First-principles data

At the DFT-PBEsol level, PdCoPt3Ni3 (P-4m2) shows an a of 3.717 Å and a lattice constant c of 7.412 Å.
At the DFT-PBE level, a substitutional Sb impurity at the Ge site in GeSi5 (P2/m) (site fraction 1/4) shows an a of 6.802 Å, a unit-cell edge length b of 3.927 Å, a lattice constant c of 9.578 Å, a mean distance between the dopant and its 4 nearest neighbours of 2.586 Å and a change in average atomic volume of 1.457 %.
According to DFT-PBE, Rh2Cu3Al5 (Cm) has an a of 12.32 Å, a unit-cell edge length b of 4.076 Å, a lattice constant c of 6.819 Å, a mass density of 6.082 g cm⁻³, a ⟨d_NN⟩ of 2.496 Å and a conventional-cell β of 122.1 degrees.
In experiments on InS (orthorhombic, Pnnm), the density is 5.2 g/cm³ (298 K). According to PBE+D3(BJ), InS (C2/m) has an a of 11.67 Å, a unit-cell edge length b of 3.969 Å, a lattice constant c of 4.243 Å, a mass density of 5.316 g cm⁻³, a ⟨d_NN⟩ of 2.550 Å and a conventional-cell β of 111.0 degrees.